isolated S⁰–Pb⁰ atom pair, CM-frame energies, classical scattering off the repulsive wall of the lowest electronic state found by scalar-relativistic LDA (remark: not checked against measurements) → σm at 100 eV 4.41 Å², σm at 300 eV 2.73 Å², σm at 1000 eV 1.48 Å², σm at 3000 eV 0.750 Å²